First-principles data

crystal	case	functional	remark	computed E_gap under a 2 V/nm applied field [eV]
AbA-BcB-AbA-stacked 3-layer WS₂	site order bottom to top, uppercase = anion, E_ext = D/ε0 along +z (up), fixed ions	r²SCAN+rVV10	not checked against measurements	1.102
3L-WSe₂ with AbA/CaC/AbA stacking order	site order bottom to top, uppercase = anion, E_ext = D/ε0 along +z (up), fixed ions	rev-vdW-DF2	not checked against measurements	1.093
a 3-layer stack of H-MoTe2 in AbA BcB AbA stacking	sites lettered from the bottom, anions in capitals, in an applied vertical field D/ε0, positive upward, atoms held fixed	rev-vdW-DF2	not checked against measurements	0.824
3R-stacked bilayer MoS₂ (AbA BcB)	site order bottom to top, uppercase = anion, E_ext = D/ε0 along +z (up), fixed ions	rev-vdW-DF2	not checked against measurements	1.161